First-principles data

Within r²SCAN+rVV10, a neutral In vacancy in BiInTe in Pnma (In-rich) is found to have an energy of formation of 2.14 eV.
Within r2SCAN meta-GGA, a neutral missing oxygen atom (VO) in tetragonal Sr2Ti2Sb2OF2 in I4/mmm (O-rich) is found to have an energy of formation of 5.84 eV.
A neutral missing lanthanum atom (VLa) in cubic La6Pd13Zn4 in Im-3m (La-rich) was studied in r2SCAN meta-GGA, where its energy of formation equals 3.64 eV.
Within r2SCAN meta-GGA, a neutral missing zirconium atom (VZr) in cubic Zr6Rh7Al16 in Fm-3m (Zr-rich) is found to have an energy of formation of 3.35 eV.
Within r2SCAN meta-GGA, a neutral missing tellurium atom (VTe) in tetragonal HfGeTe in P4/nmm (Te-rich) is found to have an energy of formation of 3.42 eV.
Within r²SCAN+rVV10, a neutral missing germanium atom (VGe) in monoclinic GeSb4S7 in P21/m (Ge-rich) is found to have an energy of formation of 1.76 eV.
A neutral missing magnesium atom (VMg) in CsCl-type MgRh (Mg-rich) was studied in r2SCAN meta-GGA (remark: ends as Rh on Mg's site beside a vacancy of Rh), where its energy of formation equals 2.37 eV.
A neutral missing strontium atom (VSr) in monoclinic Sr2ScF7 in P21/c (site 4e at 0.24 0.06 0.32, Sr-rich) was studied in r2SCAN meta-GGA, where its energy of formation equals 14.91 eV.
Within r2SCAN meta-GGA, a neutral missing lanthanum atom (VLa) in rhombohedral La3YO6 in R-3 (La-rich) is found to have an energy of formation of 12.74 eV.
A neutral In vacancy in Y3PtIn3Sn2 in P-62m (In-rich) was studied in r2SCAN meta-GGA, where its energy of formation equals 0.56 eV.
A neutral missing chromium atom (VCr) in cubic AgCr2S4 in Fd-3m (Cr-rich) was studied in r2SCAN meta-GGA, where its energy of formation equals 5.06 eV.
Within r²SCAN+rVV10, a neutral missing phosphorus atom (VP) in triclinic CuP10 in P-1 (site 2i at 0.05 0.32 0.92, P-rich) is found to have an energy of formation of 1.27 eV.
A neutral missing bismuth atom (VBi) in trigonal Fr3Bi2Cl9 in P-3m1 (Bi-rich) was studied in r²SCAN+rVV10 (remark: ends as Cl on Bi's site beside a vacancy of Cl), where its energy of formation equals 5.80 eV.
Within r2SCAN meta-GGA, a neutral missing tin atom (VSn) in hexagonal ZrIrSn in P-62c (Sn-rich) is found to have an energy of formation of 2.75 eV.
Within r2SCAN meta-GGA, a neutral missing indium atom (VIn) in tetragonal Pr2Pd2In in P4/mbm (In-rich) is found to have an energy of formation of 2.11 eV.
Within r2SCAN meta-GGA, a neutral missing niobium atom (VNb) in monoclinic ScNb2O6 in P21/c (Nb-rich) is found to have an energy of formation of 2.27 eV.
A neutral V vacancy in VNiP in Pnma (V-rich) was studied in r2SCAN meta-GGA, where its energy of formation equals 1.41 eV.
Within r²SCAN+rVV10, a neutral missing selenium atom (VSe) in monoclinic diselenium pentoxide in P21/c (site 4e at 0.0 0.2 0.13, Se-rich) is found to have an energy of formation of 3.25 eV.
Within r2SCAN meta-GGA, a neutral missing strontium atom (VSr) in monoclinic SrCaPdO3 in C2/m (Sr-rich) is found to have an energy of formation of 6.75 eV.
A neutral missing iron atom (VFe) in cubic Fe2CoGe in F-43m (site 4a at 0 0 0, Fe-rich) was studied in r2SCAN meta-GGA, where its energy of formation equals 0.15 eV.
A neutral Ge vacancy in D019 Fe3Ge in P63/mmc (Ge-rich) was studied in r2SCAN meta-GGA, where its energy of formation equals 2.06 eV.
Within r²SCAN+rVV10, a neutral missing oxygen atom (VO) in monoclinic tritin tetroxide in P21/c (site 4e at 0.23 0.68 0.5, O-rich) is found to have an energy of formation of 4.42 eV.
A neutral missing cobalt atom (VCo) in monoclinic Zr2CoP in P21/m (Co-rich) was studied in r2SCAN meta-GGA, where its energy of formation equals 1.05 eV.
Within r2SCAN meta-GGA, a neutral W vacancy in TaWMn4 in P-3m1 (W-rich) (remark: ends as Mn on W's site beside a vacancy of Mn) is found to have an energy of formation of 2.49 eV.
Within r2SCAN meta-GGA, a neutral missing silver atom (VAg) in tetragonal Ba2CaAg2 in P4/mbm (Ag-rich) is found to have an energy of formation of 0.72 eV.
Within r2SCAN meta-GGA, a neutral missing oxygen atom (VO) in boron oxide-I (site 3a at 0.84 0 1/3, O-rich) is found to have an energy of formation of 5.91 eV.
Within r²SCAN+rVV10, a neutral O vacancy in SbAsO4 in P21/m (site 4f at 0.18 0.56 0.22, O-rich) is found to have an energy of formation of 1.85 eV.
Within r2SCAN meta-GGA, a neutral In vacancy in InNbTeO5(TeO3) in Pca21 (In-rich) is found to have an energy of formation of 7.75 eV.
A neutral missing rhodium atom (VRh) in orthorhombic HfRhPdAu in Pmmm (Rh-rich) was studied in r2SCAN meta-GGA, where its energy of formation equals 2.67 eV.
Within r2SCAN meta-GGA, a neutral O vacancy in Sc2O in I41/amd (O-rich) is found to have an energy of formation of 6.83 eV.
A neutral Ga vacancy in CuAu-ordered InGaSb2 in P-4m2 (Ga-rich) was studied in r²SCAN+rVV10, where its energy of formation equals 1.92 eV.
Within r2SCAN meta-GGA, a neutral missing phosphorus atom (VP) in wurtzite-derived Zn2PN3 (P-rich) is found to have an energy of formation of 7.70 eV.